Calculated properties

Calculations on cubic LaYAuZn in F-43m, No. 216 with HSE06 hybrid DFT yield a theoretical energy band gap of 0.00 eV.